1. La6Rh2CoPt in #146, Ag on the Rh site (AgRh) (next to 1 Co and 6 La), 1-in-8 replacement: HSE12s N(E) within ~0.4 eV of EF 0.648 states/eV per atom
2. BaIrGe in #198: rev-vdW-DF2 N(E) within ~0.4 eV of EF 0.628 states/eV per atom
3. Ru4Rh3Co5 in #156: r2SCAN+rVV10 N(E) within ~0.4 eV of EF 1.033 states/eV per atom, spin polarization near the Fermi level -8.72 %, maximum local spin moment 2.077 μB
4. Sr3NiAg in P-1, neutral Ag interstitial, 30-atom cell: r²SCAN N(E) within ~0.4 eV of EF 0.786 states/eV per atom
5. NaCl-type ScS, W on the Sc site (WSc), 1-in-16 replacement: r²SCAN N(E) within ~0.4 eV of EF 0.512 states/eV per atom
6. Y2TaPt4Ge3 in #21: r²SCAN N(E) within ~0.4 eV of EF 0.526 states/eV per atom
7. MgPt2Al in #139, Ag on the Mg site (AgMg), 1-in-8 replacement: r2SCAN+SOC N(E) within ~0.4 eV of EF 0.244 states/eV per atom
8. Ti4N3 in #166, S on the N site (SN) (site 2 of 2), 1-in-12 replacement: GGA-PBEsol (remark: doubtful: the average over energy may be far from the value at the Fermi level itself, and can even change the other way) N(E) within ~0.4 eV of EF 0.485 states/eV per atom
9. HfTiGa4Al6 in #121: HSE N(E) within ~0.4 eV of EF 0.311 states/eV per atom
10. MnRh4CuGa2 in #123, neutral Ga-on-Mn antisite (GaMn), cell size N_atoms = 32: GGA-PBEsol (remark: not the ground state) N(E) within ~0.4 eV of EF 0.652 states/eV per atom, spin polarization near the Fermi level 24.42 %, cell spin magnetic moment 11.18 μB, maximum local spin moment 3.418 μB
11. Mg3Y2Co2 in #10: HSE N(E) within ~0.4 eV of EF 0.369 states/eV per atom
12. Ta2NbMoSe8 in P-6m2, neutral Se vacancy (site 2 of 4), 36-atom cell: HSE N(E) within ~0.4 eV of EF 0.378 states/eV per atom
13. Ga4AlAsSb4 in #160: OFR2 N(E) within ~0.4 eV of EF 0.051 states/eV per atom
14. ScAu4Zn2Al in #166, neutral Al-on-Sc antisite (AlSc), cell size N_atoms = 32: SOGGA N(E) within ~0.4 eV of EF 0.342 states/eV per atom
15. CoSn2 in I4/mcm, Pt substituting for Co, 1 in 8: r²SCAN N(E) within ~0.4 eV of EF 0.463 states/eV per atom
16. Ti2Pt2Se5Te3 in #156, neutral missing Se atom (VSe) (site 4 of 5), cell size N_atoms = 36: LDA N(E) within ~0.4 eV of EF 0.599 states/eV per atom, cell spin magnetic moment 0.002 μB, maximum local spin moment 0.001 μB
17. TiRh2Si in #139: r2SCAN+rVV10 N(E) within ~0.4 eV of EF 0.464 states/eV per atom
18. YSc6Se8 in #139, S on the Se site (SSe) (6-fold site), 1-in-16 replacement: HSE N(E) within ~0.4 eV of EF 0.315 states/eV per atom
19. HfTiNbN3 in #156, C on the N site (CN) (next to 3 Hf and 3 Nb), 1-in-27 replacement: HSE12s (remark: doubtful: the result may have an error that comes from the set-up or the analysis) N(E) within ~0.4 eV of EF 0.287 states/eV per atom
20. Sc5P4O in #79, Ta on the Sc site (TaSc) (13-fold site), 5% Ta-doped: GGA-PBEsol N(E) within ~0.4 eV of EF 0.273 states/eV per atom
21. CaMnIrGe2 in #119, Ni on the Ir site (NiIr), 11.1% Ni-doped: LDA N(E) within ~0.4 eV of EF 0.592 states/eV per atom, spin polarization near the Fermi level -31.65 %, cell spin magnetic moment 21.46 μB, maximum local spin moment 2.446 μB
22. Rh2Ni2Cu3 in C2/m: r²SCAN N(E) within ~0.4 eV of EF 0.789 states/eV per atom, spin polarization near the Fermi level -43.23 %, maximum local spin moment 0.878 μB
23. CeNiGa in #189, neutral missing Ga atom (VGa), cell size N_atoms = 27: GGA-PBEsol (remark: doubtful) N(E) within ~0.4 eV of EF 2.167 states/eV per atom
24. Ir3PtAl4 in #123: TPSS N(E) within ~0.4 eV of EF 0.199 states/eV per atom
25. YRu2Zn2C in #123, Cl on the C site (ClC), 1-in-4 replacement: r2SCAN+SOC N(E) within ~0.4 eV of EF 0.413 states/eV per atom
26. IrO2 in Pa-3, Ti substituting for Ir, 1 in 16: r²SCAN N(E) within ~0.4 eV of EF 0.561 states/eV per atom
27. V4InC2As in P-6m2, Cr substituting for V (site 2 of 2), 1 in 16: SOGGA N(E) within ~0.4 eV of EF 0.631 states/eV per atom
28. WFeIr6 in #123: SOGGA N(E) within ~0.4 eV of EF 0.716 states/eV per atom, maximum local spin moment 2.901 μB
29. La4Pt3Ni in #25, neutral missing La atom (VLa) (next to 1 Ni and 6 Pt), cell size N_atoms = 32: r²SCAN N(E) within ~0.4 eV of EF 0.685 states/eV per atom
30. TaMo4Se10 in #1: GFN1-xTB (tight binding) N(E) within ~0.4 eV of EF 0.619 states/eV per atom
31. AgCu4Zn8 in #12, neutral Ag-on-Cu antisite (AgCu), cell size N_atoms = 26: LDA N(E) within ~0.4 eV of EF 0.205 states/eV per atom
32. Zr5Ti3N8 in #123, Nb on the Zr site (NbZr) (site 3 of 3), 10% Nb-doped: GGA-PBEsol N(E) within ~0.4 eV of EF 0.394 states/eV per atom